triclinic BiZn$_2$VO$_6$ (P-1)
functional: r2SCAN
κ$_{ph}$,a (300 K, r2SCAN BTE): 1.77 W/(m K)
κ$_{lat}$,b (300 K, BTE, r2SCAN): 2.06 W/(m K)
lattice thermal conductivity κ$_L$ in the c direction at 300 K from the phonon BTE with the r2SCAN functional: 1.41 W/(m K)
κ-weighted median phonon MFP (r2SCAN, BTE, 300 K): 16.5 nm
average lattice thermal conductivity κ$_L$ at 300 K without isotope scattering (Boltzmann transport equation, r2SCAN): 1.77 W/(m K)
relative weight of four-phonon processes in the scattering of heat-conducting phonons at 300 K (r2SCAN Boltzmann transport): 19.3 %

B2 YAu (Pm-3m)
functional: r2SCAN
G-modulus: 35 GPa
Young modulus: 93 GPa

tetragonal SrLaBi (I4/mmm)
functional: the RPA on formation and cohesion (on r2SCAN's orbitals)
RPA formation energy: -0.86 eV atom⁻¹

monoclinic SbO$_2$F (Cc), (110) slab
functional: r2SCAN
surface energy σ: 0.9 J/m2

monoclinic K$_3$GaS$_3$ (P2$_1$/c)
functional: r2SCAN
density: 2.41 g/cm3
decomposition energy (negative if stable): -22 meV atom⁻¹
cohesion energy: 3.36 eV atom⁻¹

antiperovskite Ti$_3$AlC, (310) slab
functional: r2SCAN
surface energy σ: 2.5 J/m2

trigonal InGaTeO$_6$ (P321), temperature: 300, mass of: Ga, mass: 52.0
functional: Boltzmann equation in the hybrid HSE06, with Ga's mass set to 52
wave-like tunneling fraction of κ$_L$ at 300 K from the HSE06 Boltzmann transport equation with one element's atomic mass altered: 5.21 %
HSE06-BTE ratio of four-phonon to total scattering for heat-conducting modes at T = 300 K, with the mass of one atomic species altered: 2.5 %
phonon mean free path at 50% cumulative lattice thermal conductivity at 300 K (BTE, HSE06, one element's mass changed): 90.9 nm
a-axis phonon thermal conductivity κ$_{ph}$ at T = 300 K from HSE06 Boltzmann transport with one element's mass artificially changed: 8.47 W/(m K)
lattice thermal conductivity along the b axis at 300 K from the Boltzmann transport equation in HSE06 with the atomic mass of one element changed: 8.47 W/(m K)
lattice thermal conductivity along the c axis at 300 K (BTE, HSE06) with the atomic mass of one element altered: 9.27 W/(m K)

monoclinic Th$_5$Rh$_2$ (C2/c)
functional: r2SCAN
ρ$_{ph}$(300 K) along the best-conducting direction (r2SCAN): 110.74 μΩ cm